Calculated properties

## CoS2(100) deposited on GaP(100)
r2SCAN+rVV10 with HSE06 band edges results
remark: this method failed a lab check: a barrier's change between two metals on one substrate
n-type SBH: 1.67 eV
p-type SBH: 0.54 eV

## RhSi on Si(110), with segregated Te
r2SCAN with HSE06 band edges results
remark: this method failed its lab check
n-type SBH: 0.35 eV
p-type SBH: 0.76 eV

## Ni4B3 on AlGaAs2(110)
r2SCAN with HSE06 band edges results
remark: this method failed its lab check
n-type SBH: 0.80 eV
p-type SBH: 0.94 eV

## HfC(100) deposited on PdS(001)
r2SCAN+rVV10 with HSE06 band edges results
remark: this method failed a lab check: a barrier's change between two metals on one substrate
n-type SBH: -0.16 eV
p-type SBH: 1.04 eV

## interface between YSe and c-BN(110)
r2SCAN with HSE06 band edges results
remark: this method failed its lab check
n-type SBH: 2.08 eV
p-type SBH: 3.70 eV

## P4/mmm FePd(001) on Amm2 BaTiO3(010)
r2SCAN+rVV10 with HSE06 band edges results
remark: this method failed a lab check: a barrier's change between two metals on one substrate
n-type SBH: 0.14 eV
p-type SBH: 3.37 eV

## interface between CaSn3 and H-terminated diamond(111)
r2SCAN with HSE06 band edges results
remark: this method failed its lab check
n-type SBH: 4.69 eV
p-type SBH: 0.60 eV

## NbPd3(112) deposited on ferroelectric orthorhombic HfO2(210)
r2SCAN+rVV10 with HSE06 band edges results
remark: this method failed a lab check: a barrier's change between two metals on one substrate
n-type SBH: 2.23 eV
p-type SBH: 3.81 eV

## interface between Pt2Ge and diamond(111)
r2SCAN with HSE06 band edges results
remark: this method failed its lab check
n-type SBH: 4.31 eV
p-type SBH: 0.98 eV

## interface between CaGe and ZnSe(001)
r2SCAN with HSE06 band edges results
remark: this method failed its lab check
n-type SBH: 0.35 eV
p-type SBH: 1.94 eV

## Pt2Si(112) deposited on BaMgF4(010)
r2SCAN+rVV10 with HSE06 band edges results
remark: this method failed a lab check: a barrier's change between two metals on one substrate
n-type SBH: 3.26 eV
p-type SBH: 6.21 eV

## Co2FeGa(110) deposited on BP(110)
r2SCAN+rVV10 with HSE06 band edges results
remark: this method failed a lab check: a barrier's change between two metals on one substrate
n-type SBH: 1.23 eV
p-type SBH: 0.72 eV

## amorphous In0.7Er0.3O1.5 on GaN
r2SCAN with hybrid band edges results
remark: a learned potential made the glass; this method failed a lab check: barrier for electrons; 4f levels left out
conduction band offset (insulator relative to the semiconductor): -1.165 eV

## P21/m MoTe2(001) on F-43m CdTe(110)
r2SCAN+rVV10 with HSE06 band edges results
remark: this method failed a lab check: a barrier's change between two metals on one substrate
n-type SBH: 0.53 eV
p-type SBH: 0.76 eV
expt.: the interface of MoTe2 with CdTe: valence band offset = 0.03 eV (MoTe2's edge is the higher, CdTe(111) film on MoTe2(0001), photoemission)

## LaRh(010) deposited on TeO3(12-32)
r2SCAN+rVV10 with HSE06 band edges results
remark: this method failed a lab check: a barrier's change between two metals on one substrate
n-type SBH: -0.31 eV
p-type SBH: 3.46 eV

## LuS(100) deposited on CaS(100)
r2SCAN+rVV10 with HSE06 band edges results
remark: this method failed a lab check: a barrier's change between two metals on one substrate
n-type SBH: 0.28 eV
p-type SBH: 3.12 eV